DFT results

## Sn$_{4}$Ge$_{3}$ [P1], neutral V$_{\mathrm{Ge}}$ center (site 5 of 6), Ge-rich limit, 28-atom supercell
rev-vdW-DF2 results
defect formation enthalpy ΔH$_{f}$: 0.96 eV